r2SCAN run on Si3N4 (P6_3/m), β-Si3N4-type structure, in shear on (11-20) along [0001], other stresses relaxed (remark: this method missed its lab check) finished: theoretical strength as a fraction of the shear modulus (τth/μ) = 0.217